First-principles data

DFT-r2SCAN gives sinhalite (MgAlBO4) a bulk/shear modulus ratio of 1.47, a longitudinal sound velocity vL of 9.95 km s⁻¹, a speed of sound (transverse waves) of 5.94 km s⁻¹, an average sound speed v_avg of 6.57 km s⁻¹, a characteristic Debye temperature Θ of 954 K and a κph,min of 2.9 W/mK.
DFT-r2SCAN gives V5WMo6 [Immm] (remark: metallic, and in good metals electrons carry most of the heat) a bulk/shear modulus ratio of 2.91, a longitudinal sound velocity vL of 6.13 km s⁻¹, a speed of sound (transverse waves) of 2.98 km s⁻¹, an average sound speed v_avg of 3.34 km s⁻¹, a characteristic Debye temperature Θ of 408 K and a κph,min of 1.1 W/mK.
DFT-r2SCAN gives monoclinic Ag3RhF6 [C2/m] a bulk/shear modulus ratio of 5.55, a longitudinal sound velocity vL of 3.48 km s⁻¹, a speed of sound (transverse waves) of 1.33 km s⁻¹, an average sound speed v_avg of 1.50 km s⁻¹, a characteristic Debye temperature Θ of 187 K and a κph,min of 0.59 W/mK.
DFT-r2SCAN predicts that cubic MgHfPt2 [Fm-3m] (remark: metallic, and in good metals electrons carry most of the heat) has a bulk/shear modulus ratio of 3.70, a longitudinal sound velocity vL of 4.01 km s⁻¹, a speed of sound (transverse waves) of 1.79 km s⁻¹, an average sound speed v_avg of 2.01 km s⁻¹, a characteristic Debye temperature Θ of 233 K and a κph,min of 0.64 W/mK.